Relaxed structures from a DFT study of Ge on Ga's site at the Ga core of the 90° Shockley partial in GaAs (F-43m)

They can include metastable forms and reference structures, such as a clean host or a free molecule. Learned potentials proposed many of the starting structures, and made any amorphous part.

The defect in the dipole's cell (As288Ga287Ge, net moment 1 μB), relaxed in r2SCAN:
576
Lattice="19.6274 -19.6999 0.0151 21.968 19.6999 -0.0305 0 0 16.0337" pbc="T T T"
As 20.424 -16.827 0.02
Ga 22.706 -15.992 0.027
As 15.674 -13.536 0.02
As 22.616 -13.539 0.012
Ga 17.992 -12.712 0.02
As 10.981 -10.257 0.028
As 17.965 -10.251 0.012
Ga 20.283 -9.434 0.009
As 20.32 -6.975 0.006
Ga 22.638 -6.155 -0.001
Ga 29.482 -6.227 0.01
Ga 8.594 -6.122 0.021
Ga 15.703 -6.141 0.002
As 29.517 -3.788 -0.006
As 36.205 -3.763 0.008
As 8.503 -3.658 0.022
As 22.76 -3.695 -0.005
Ga 3.81 -2.868 0.023
Ga 18.192 -2.867 -0.002
As 18.532 -0.423 -0.003
Ga 1.116 0.416 0.025
As 35.436 2.816 0.015
As 7.629 2.89 0.002
As 21.143 2.871 -0.008
As 14.361 3 -0.009
Ga 23.477 3.705 -0.012
Ga 37.741 3.702 0.003
Ga 16.645 3.756 -0.004
As 30.602 6.1 0.027
As 16.711 6.19 0.002
As 23.584 6.161 -0.006
Ga 32.941 6.949 0.009
Ga 19.006 6.997 -0.006
Ga 25.916 6.972 -0.001
As 19.022 9.443 0
As 25.948 9.435 -0.002
Ga 14.429 10.218 0.02
Ga 21.321 10.268 -0.007
Ga 28.274 10.255 0.011
As 21.28 12.722 -0.008
As 28.246 12.723 -0.001
Ga 16.674 13.496 -0.003
Ga 23.583 13.543 -0.009
As 23.475 15.999 -0.016
Ga 18.833 16.809 -0.01
As 3.47 -0.413 0.075
Ga 7.908 0.421 0.067
Ga 30.595 3.61 0.073
As 14.397 12.654 0.059
Ga 31.802 -3.01 0.161
Ga 13.895 0.618 0.265
As 32.283 -0.658 0.561
Ga 11.652 0.617 1.296
Ga 12.177 -6.053 1.945
As 12.241 -3.568 1.854
As 28.749 -0.48 1.944
As 34.679 -0.523 1.913
Ga 24.327 0.422 1.926
As 10.972 2.932 1.898
Ga 8.703 7.017 1.948
As 16.976 -16.822 2.026
Ga 19.274 -15.988 2.027
As 19.166 -13.535 2.019
As 26.045 -13.503 1.993
Ga 14.467 -12.749 2.026
Ga 21.468 -12.714 2.016
As 14.464 -10.264 2.015
As 21.435 -10.26 2.009
As 28.307 -10.255 1.985
Ga 30.618 -9.5 1.997
Ga 9.816 -9.392 2.033
Ga 16.798 -9.433 2.018
Ga 23.736 -9.437 2.006
As 30.608 -7.077 1.998
As 16.838 -6.964 2.021
As 23.763 -6.986 2.003
As 9.827 -6.897 2.02
Ga 19.175 -6.151 2.012
Ga 26.067 -6.179 1.995
As 5.024 -3.672 2.033
As 19.304 -3.691 2.015
As 26.155 -3.724 1.992
Ga 21.642 -2.859 1.998
Ga 28.458 -2.937 1.996
Ga 35.104 -2.92 2.023
Ga 14.686 -2.808 1.977
As 21.968 -0.411 1.98
Ga 17.501 0.415 2.027
Ga 39.285 0.422 1.989
As 4.232 2.873 2.008
As 17.717 2.872 2
As 24.638 2.87 1.982
Ga 34.168 3.551 2.026
Ga 20.022 3.702 1.999
Ga 27.015 3.662 1.989
Ga 6.48 3.761 1.98
Ga 13.215 3.826 1.968
As 27.09 6.134 1.996
As 34.101 6.062 2.006
As 13.273 6.242 1.999
As 20.128 6.157 1.999
Ga 29.44 6.937 2.037
Ga 15.577 6.993 2.006
Ga 22.438 6.988 1.999
As 15.581 9.427 2.019
As 22.472 9.446 2
As 29.463 9.428 2.015
Ga 17.87 10.253 2.004
Ga 24.787 10.269 2.001
As 17.828 12.698 2.004
As 24.76 12.731 1.999
Ga 20.114 13.53 1.998
Ga 27.077 13.565 2.006
As 20.004 15.98 1.989
Ga 22.283 16.816 1.987
As 21.979 19.274 1.99
Ga 32.888 -6.261 2.099
Ga 7.341 -2.797 2.072
As 15.21 -0.398 2.057
Ga 4.648 0.428 2.073
As 31.715 2.748 2.115
As 32.858 -3.834 2.183
As 7.031 -0.341 2.203
Ga 31.022 0.361 2.358
As 11.753 -0.362 3.623
Ga 11.187 -2.75 3.913
Ga 27.633 0.398 3.903
Ga 35.829 0.402 3.892
Ga 9.856 3.807 3.927
As 9.849 6.235 3.94
As 20.434 -16.825 4.03
Ga 22.721 -15.992 4.03
As 15.681 -13.538 4.024
As 22.616 -13.543 4.019
Ga 17.999 -12.714 4.021
Ga 24.905 -12.719 4.012
As 10.979 -10.262 4.03
As 17.971 -10.256 4.017
As 24.865 -10.275 4.008
Ga 27.16 -9.475 3.994
Ga 13.302 -9.389 4.009
Ga 20.288 -9.438 4.014
As 20.324 -6.982 4.011
As 27.158 -7.044 3.999
As 13.321 -6.898 3.985
Ga 29.467 -6.328 3.999
Ga 22.638 -6.157 4.006
Ga 15.678 -6.109 4.021
Ga 8.67 -6.005 4.031
As 29.464 -3.916 3.983
As 36.238 -3.751 4.021
As 22.755 -3.701 4.001
As 15.776 -3.642 4.029
As 8.698 -3.494 4.036
Ga 3.782 -2.88 4.026
Ga 25.069 -2.879 3.993
Ga 18.159 -2.847 4.015
As 3.452 -0.423 4.026
As 25.334 -0.426 3.973
As 38.188 -0.426 3.987
Ga 1.132 0.421 4.008
Ga 14.052 0.4 4.041
Ga 20.868 0.422 4.016
As 28.15 2.822 4.016
As 35.437 2.846 4.02
As 14.287 2.872 3.953
As 21.154 2.873 3.998
As 7.574 2.996 3.997
Ga 16.583 3.689 3.997
Ga 23.489 3.702 3.989
Ga 37.753 3.703 3.996
As 16.683 6.143 4.007
As 23.596 6.164 3.996
Ga 32.941 6.94 4.011
Ga 12.14 7.024 4
Ga 18.983 6.968 4.002
Ga 25.928 6.985 3.997
As 12.132 9.448 4.004
As 19.01 9.419 4.003
As 25.969 9.456 4
Ga 14.439 10.212 4.028
Ga 21.308 10.253 4.004
Ga 28.3 10.297 4.01
As 21.27 12.708 4.002
As 28.305 12.783 4.003
Ga 16.688 13.504 4.015
Ga 23.571 13.531 4
As 23.456 15.986 3.994
Ga 18.863 16.82 3.997
As 18.518 -0.404 4.071
Ga 30.582 3.591 4.11
As 30.599 6.086 4.066
As 14.421 12.64 4.06
Ga 31.682 -3.038 4.193
Ga 8.07 0.609 4.299
As 31.177 -0.636 4.704
Ga 10.312 0.603 5.319
As 28.873 -0.62 5.743
As 34.83 -0.464 5.927
As 10.945 2.924 5.903
As 16.966 -16.823 6.036
Ga 19.269 -15.992 6.034
As 19.162 -13.537 6.03
As 26.046 -13.502 6.028
Ga 14.506 -12.702 6.025
Ga 21.467 -12.718 6.024
As 21.431 -10.264 6.02
As 28.31 -10.256 5.997
As 14.483 -10.233 6.01
Ga 30.613 -9.475 6.022
Ga 9.816 -9.395 6.033
Ga 16.813 -9.422 6.018
Ga 23.734 -9.445 6.012
As 16.851 -6.963 6.011
As 23.757 -6.995 6.012
As 30.607 -7.048 6.026
As 9.826 -6.901 6.033
Ga 19.184 -6.15 6.013
Ga 26.062 -6.2 6.005
Ga 12.172 -6.053 6.009
As 26.133 -3.755 6.002
As 4.999 -3.702 6.021
As 19.311 -3.695 6.007
As 12.228 -3.564 6.003
Ga 28.435 -3.02 5.967
Ga 21.647 -2.864 6.005
Ga 35.091 -2.927 6.012
Ga 7.303 -2.815 6.02
As 21.973 -0.417 6.014
Ga 24.29 0.437 5.992
Ga 39.316 0.425 5.98
As 4.23 2.879 6.021
As 17.696 2.868 6.007
As 24.619 2.882 6.002
Ga 13.236 3.719 5.965
Ga 20.015 3.691 6
Ga 26.98 3.696 5.991
Ga 34.247 3.688 6.038
Ga 6.491 3.76 6.019
As 13.26 6.166 5.986
As 20.123 6.15 6.005
As 27.078 6.158 6.009
As 34.154 6.153 6.017
Ga 8.709 7.008 5.959
Ga 15.558 6.968 6.011
Ga 22.436 6.977 6.001
Ga 29.424 6.965 6.04
As 15.575 9.408 6.028
As 22.469 9.435 6.005
As 29.457 9.446 6.021
Ga 17.869 10.231 6.008
Ga 24.784 10.255 6.005
As 17.838 12.675 6.007
As 24.75 12.714 6.003
Ga 20.119 13.529 6.009
Ga 27.065 13.542 6
As 20.015 15.983 6.004
Ga 22.295 16.823 6.005
As 22.027 19.285 6.004
Ga 32.903 -6.275 6.076
As 32.874 -3.844 6.139
Ga 14.639 -2.78 6.055
As 6.75 -0.404 6.114
Ga 4.472 0.418 6.064
Ga 17.323 0.424 6.067
As 31.919 2.816 6.132
As 14.928 -0.33 6.191
Ga 32.584 0.429 6.399
As 10.208 -0.39 7.63
Ga 10.819 -2.78 7.913
As 25.495 -0.421 7.926
Ga 27.891 0.413 7.867
Ga 35.931 0.382 7.907
Ga 9.878 3.783 7.917
As 20.43 -16.824 8.042
Ga 22.713 -15.989 8.029
As 15.677 -13.531 8.035
As 22.622 -13.535 8.03
Ga 17.996 -12.708 8.033
Ga 24.906 -12.686 8.023
As 10.979 -10.252 8.041
As 17.967 -10.248 8.028
As 24.881 -10.242 8.019
Ga 13.312 -9.416 8.018
Ga 20.285 -9.431 8.023
Ga 27.183 -9.436 8.001
As 20.322 -6.973 8.022
As 27.202 -6.99 8.01
As 13.352 -6.941 7.992
Ga 22.64 -6.152 8.016
Ga 29.508 -6.199 8.024
Ga 8.594 -6.119 8.039
Ga 15.701 -6.14 8.018
As 36.228 -3.788 8.006
As 8.506 -3.657 8.039
As 15.829 -3.683 8.009
As 22.761 -3.693 8.011
As 29.565 -3.744 8.012
Ga 3.814 -2.87 8.04
Ga 18.188 -2.866 8.015
Ga 25.082 -2.863 7.998
As 18.524 -0.421 8.017
As 38.236 -0.435 7.989
Ga 20.846 0.424 7.999
As 35.447 2.823 8.03
As 7.637 2.882 7.997
As 21.14 2.873 8.009
As 28.187 2.853 7.97
As 14.363 3.003 8.003
Ga 23.474 3.708 8.004
Ga 37.755 3.71 8.017
Ga 16.646 3.757 8.012
As 30.603 6.102 8.039
As 9.844 6.212 7.956
As 16.712 6.191 8.016
As 23.582 6.163 8.011
Ga 12.143 6.987 7.986
Ga 19.006 6.997 8.011
Ga 25.914 6.973 8.015
Ga 32.939 6.956 8.019
As 12.135 9.415 7.996
As 19.023 9.443 8.017
As 25.947 9.436 8.015
Ga 14.432 10.212 8.033
Ga 21.322 10.265 8.012
Ga 28.273 10.257 8.026
As 21.282 12.718 8.014
As 28.247 12.724 8.013
Ga 16.689 13.472 8.006
Ga 23.585 13.541 8.011
As 23.479 15.996 8.01
Ga 18.85 16.801 8.006
As 3.472 -0.416 8.114
Ga 1.131 0.42 8.071
Ga 7.934 0.413 8.075
Ga 30.596 3.612 8.081
As 14.405 12.648 8.07
Ga 31.879 -3.014 8.201
Ga 13.901 0.622 8.281
As 32.438 -0.625 8.695
Ga 11.652 0.621 9.298
As 34.711 -0.612 9.781
As 12.244 -3.57 9.868
As 28.773 -0.474 9.933
Ga 24.325 0.425 9.94
As 10.977 2.935 9.9
As 16.978 -16.817 10.044
Ga 19.278 -15.983 10.044
As 19.165 -13.531 10.036
As 26.051 -13.521 10.016
Ga 14.467 -12.746 10.039
Ga 21.467 -12.71 10.028
As 14.464 -10.262 10.03
As 21.436 -10.257 10.025
As 28.305 -10.26 10.002
Ga 30.616 -9.509 10.011
Ga 9.817 -9.395 10.049
Ga 16.797 -9.433 10.034
Ga 23.739 -9.434 10.022
As 30.604 -7.084 10.015
As 16.838 -6.964 10.036
As 23.767 -6.983 10.018
As 9.83 -6.9 10.035
Ga 19.174 -6.151 10.027
Ga 26.072 -6.174 10.01
Ga 12.179 -6.055 9.964
As 19.303 -3.691 10.029
As 26.163 -3.719 10.003
Ga 35.104 -3.03 10.026
Ga 21.64 -2.858 10.012
Ga 28.469 -2.932 10.01
Ga 14.688 -2.812 9.995
As 21.967 -0.41 9.996
Ga 17.497 0.416 10.05
Ga 39.265 0.428 10.014
As 4.225 2.882 10.027
As 17.716 2.872 10.018
As 24.637 2.872 9.997
Ga 34.153 3.567 10.028
Ga 6.481 3.736 9.964
Ga 20.022 3.703 10.017
Ga 27.014 3.663 10.005
Ga 13.221 3.828 9.979
As 27.09 6.135 10.012
As 34.099 6.071 10.016
As 13.273 6.243 10.012
As 20.128 6.158 10.017
Ga 29.438 6.941 10.05
Ga 8.704 7.012 9.956
Ga 15.579 6.991 10.021
Ga 22.438 6.988 10.017
As 15.582 9.424 10.035
As 22.473 9.446 10.019
As 29.462 9.43 10.029
Ga 17.871 10.248 10.023
Ga 24.789 10.27 10.019
As 17.828 12.694 10.026
As 24.764 12.733 10.018
Ga 20.114 13.526 10.018
Ga 27.083 13.567 10.022
As 20.002 15.978 10.013
Ga 22.281 16.815 10.009
As 21.957 19.273 10.017
Ga 32.891 -6.304 10.117
As 5.032 -3.665 10.054
Ga 7.361 -2.818 10.101
As 15.204 -0.401 10.079
Ga 4.623 0.444 10.109
As 31.705 2.767 10.135
As 32.853 -3.878 10.227
As 7.028 -0.339 10.234
Ga 31.028 0.383 10.41
As 11.739 -0.37 11.634
Ga 11.198 -2.765 11.932
Ga 27.649 0.393 11.908
Ga 35.679 0.405 11.949
Ga 9.877 3.806 11.922
As 20.432 -16.822 12.047
Ga 22.714 -15.98 12.046
As 15.671 -13.545 12.04
As 22.61 -13.535 12.036
Ga 17.991 -12.719 12.038
Ga 24.903 -12.723 12.025
As 10.981 -10.264 12.047
As 17.967 -10.259 12.033
As 24.863 -10.279 12.023
Ga 27.158 -9.479 12.01
Ga 13.303 -9.392 12.026
Ga 20.284 -9.44 12.029
As 20.323 -6.983 12.025
As 27.154 -7.048 12.015
As 13.324 -6.901 12.002
Ga 29.464 -6.336 12.018
Ga 22.637 -6.156 12.019
Ga 15.681 -6.111 12.039
Ga 8.675 -6.025 12.05
As 29.455 -3.923 11.999
As 22.755 -3.701 12.012
As 15.779 -3.644 12.046
Ga 3.782 -2.882 12.045
Ga 25.069 -2.877 12.003
Ga 18.162 -2.848 12.032
As 3.428 -0.427 12.045
As 25.344 -0.425 11.979
As 38.07 -0.43 11.957
Ga 1.106 0.422 12.03
Ga 20.871 0.422 12.034
As 28.15 2.822 12.031
As 14.286 2.872 11.968
As 21.156 2.873 12.016
As 35.409 2.853 12.022
As 7.577 3 12.027
Ga 16.586 3.689 12.016
Ga 23.49 3.701 12.007
Ga 37.745 3.695 12.008
As 16.682 6.143 12.025
As 9.842 6.231 11.955
As 23.598 6.163 12.014
Ga 32.94 6.939 12.029
Ga 12.139 7.015 12.014
Ga 18.982 6.968 12.021
Ga 25.93 6.983 12.015
As 12.127 9.439 12.02
As 19.009 9.42 12.025
As 25.971 9.455 12.018
Ga 14.438 10.195 12.047
Ga 21.308 10.253 12.023
Ga 28.302 10.293 12.027
As 21.27 12.708 12.023
As 28.306 12.781 12.02
Ga 16.681 13.492 12.038
Ga 23.571 13.531 12.019
As 23.454 15.986 12.014
Ga 18.84 16.817 12.01
As 36.22 -3.759 12.061
As 8.714 -3.51 12.055
As 18.521 -0.405 12.09
Ga 14.049 0.403 12.062
Ga 30.571 3.611 12.132
As 30.594 6.098 12.08
As 14.417 12.621 12.085
Ga 31.669 -3.049 12.224
Ge 8.096 0.615 12.306
As 31.144 -0.643 12.698
Ga 10.42 0.607 13.398
As 28.857 -0.634 13.762
As 10.933 2.947 13.924
As 16.951 -16.826 14.048
Ga 19.259 -15.997 14.049
As 19.153 -13.541 14.046
As 26.044 -13.508 14.04
Ga 14.503 -12.706 14.045
Ga 21.457 -12.72 14.044
As 21.425 -10.266 14.037
As 28.306 -10.264 14.014
As 14.482 -10.237 14.028
Ga 30.608 -9.484 14.039
Ga 16.812 -9.425 14.036
Ga 23.727 -9.447 14.026
As 30.597 -7.06 14.045
As 16.852 -6.965 14.028
As 23.749 -6.998 14.025
Ga 19.185 -6.152 14.029
Ga 26.054 -6.207 14.02
Ga 12.177 -6.062 14.027
As 26.116 -3.761 14.014
As 5.006 -3.693 14.039
As 19.315 -3.697 14.023
As 12.235 -3.57 14.022
Ga 28.417 -3.037 13.985
Ga 21.651 -2.865 14.02
Ga 35.055 -2.921 14.049
Ga 7.32 -2.83 14.023
As 34.746 -0.463 13.998
As 21.983 -0.418 14.028
Ga 24.303 0.434 14.006
Ga 39.227 0.416 13.981
As 4.219 2.891 14.038
As 17.697 2.868 14.026
As 24.622 2.879 14.019
Ga 13.247 3.716 13.985
Ga 20.017 3.691 14.017
Ga 26.982 3.691 14.011
As 34.151 6.148 14.034
As 13.255 6.163 14.006
As 20.124 6.15 14.023
As 27.079 6.155 14.026
Ga 8.708 7.002 13.98
Ga 15.557 6.964 14.03
Ga 22.438 6.977 14.019
As 22.471 9.436 14.023
As 29.457 9.445 14.04
Ga 17.865 10.234 14.029
Ga 24.787 10.257 14.022
As 17.829 12.68 14.034
As 24.755 12.719 14.019
Ga 20.11 13.533 14.024
Ga 27.071 13.545 14.019
As 19.999 15.99 14.019
Ga 22.28 16.826 14.017
As 21.964 19.285 14.001
Ga 9.818 -9.403 14.053
As 9.83 -6.908 14.053
Ga 32.892 -6.286 14.095
Ga 14.648 -2.782 14.073
As 6.752 -0.386 14.095
Ga 4.452 0.439 14.061
Ga 17.326 0.423 14.085
As 31.897 2.83 14.141
Ga 34.229 3.681 14.065
Ga 6.481 3.756 14.07
Ga 29.424 6.966 14.062
As 15.572 9.404 14.05
As 32.848 -3.862 14.165
As 14.928 -0.331 14.209
Ga 32.466 0.431 14.423
As 10.183 -0.4 15.659
Ga 10.821 -2.798 15.927
As 25.499 -0.425 15.946
Ga 27.897 0.406 15.896
Ga 24.898 -12.687 16.037
As 24.87 -10.248 16.031
Ga 13.312 -9.42 16.037
Ga 27.172 -9.45 16.018
As 27.182 -7.01 16.026
As 13.354 -6.945 16.011
As 15.832 -3.684 16.029
Ga 25.08 -2.867 16.018
As 38.197 -0.432 16.014
Ga 20.854 0.422 16.013
Ga 35.867 0.355 16.018
As 28.188 2.849 15.991
Ga 9.87 3.785 15.959
As 9.842 6.213 15.979
Ga 12.143 6.987 16.009
As 12.134 9.415 16.015
